When SrPtCu<sub>2</sub> in R3m is calculated with DFT (r2SCAN), the field gradient Vzz (Pt) is 27.0 ×10²¹ V/m² and the field gradient's asymmetry (Pt) is 0.00.
When Pu<sub>3</sub>PtIn<sub>3</sub>Ge<sub>2</sub> in P-62m is calculated with DFT (r2SCAN), the field gradient Vzz (Pt) is -0.97 ×10²¹ V/m² and the field gradient's asymmetry (Pt) is 0.00.
When Co<sub>2</sub>FePaO<sub>6</sub> in R3 is calculated with DFT (r2SCAN), the Curie Weiss temperature is -124 K.
When a Co/GaN (000-1) stack is calculated with DFT (r2SCAN), the interface energy is 2.29 J/m².
When Cu(111) on Mo2C(101) (ζ-Fe2N structure) is calculated with r²SCAN+rVV10, the work of separation is 3.12 J/m², the work of adhesion (at most twice the metal's surface energy) is 3.12 J/m² and the contact angle is 46 degrees. In the lab, Cu on Mo2C shows a work of adhesion of 2.5 J/m² (1373 K, liquid metal, nonreactive, contact angle).
We ran r²SCAN+rVV10 on CsAu<sub>2</sub>PSe<sub>4</sub> in I222 and found that its quadrupole coupling size (Au) is 558 MHz and its highest NQR line (Au) is 283 MHz.
We ran hybrid DFT (HSE06) on H<sub>i</sub> in Ba<sub>2</sub>CaPd<sub>3</sub>O<sub>6</sub> in Fmmm (remark: further charges may be stable) and found that its transition level above valence band (0/-1) is 2.35 eV and its transition level below conduction band (0/-1) is 0.71 eV.
We ran r²SCAN with spin–orbit coupling on MnNi6Ir in P4/mmm and found that its orbital moments (spins along c, Mn) is 0.012 μB, its orbital moments (spins along c, Ir) is 0.230 μB, its orbital moments (spins along a, Mn) is 0.020 μB and its orbital moments (spins along a, Ir) is 0.232 μB.
We ran hybrid DFT (HSE06) on Cs<sub>2</sub>CaZn<sub>3</sub>F<sub>12</sub> in R-3m and found that its sizes of the largest moments within atomic spheres (Zn) is 0.25 μB and its sizes of the largest moments within atomic spheres (F) is 0.16 μB.
When Pd<sub>6</sub>PtZn in P4/mmm is calculated with DFT (r2SCAN), the field gradient Vzz (Pt) is 3.40 ×10²¹ V/m² and the field gradient's asymmetry (Pt) is 0.00.
When Sc<sub>4</sub>MnAl<sub>3</sub> in Pmmm is calculated with r²SCAN with spin–orbit coupling, the orbital moments (spins along b, Mn) is 0.014 μB and the orbital moments (spins along c, Mn) is 0.012 μB.
When p-type transport in ZnIn<sub>4</sub>P<sub>4</sub>S in R3m is calculated with HSE06 with spin–orbit coupling, the highest power factor over relaxation time (with a coefficient of at least 100 microvolt per K, 300 K) is 5.2 ×10¹⁰ W/(m K² s) and the highest power factor over relaxation time (with a coefficient of at least 100 microvolt per K, 900 K) is 20 ×10¹⁰ W/(m K² s).
We ran r²SCAN with HSE06 band edges on Zr<sub>La</sub> in La<sub>4</sub>Si<sub>2</sub>O<sub>7</sub>S<sub>3</sub> in I4<sub>1</sub>/amd (site 16h at 0 0.01 0.34) (remark: further charges may be stable) and found that its unpaired electrons (charge -3) is 0.00.
When orthorhombic perovskite-structured LaScO<sub>3</sub> (010) covered by Os (0001) is calculated with r²SCAN+rVV10 (remark: this method failed a lab check: a work of adhesion's change between two substrates), the work of separation is 1.21 J/m², the work of adhesion (at most twice the metal's surface energy) is 1.21 J/m² and the contact angle is 132 degrees.
We ran r²SCAN+rVV10 on the Mössbauer signal from 197Au nuclei in SrGdAuTe<sub>2</sub>Se in Cmcm and found that its quadrupole splitting (Au) is -0.68 mm/s, its field gradient Vzz (Au) is -5.96 ×10²¹ V/m² and its field gradient's asymmetry (Au) is 0.65.
When ZrAg on InAlAs2(001) is calculated with r²SCAN with HSE06 band edges (remark: this method failed its lab check), the electron barrier is 0.35 eV and the hole barrier is 1.01 eV.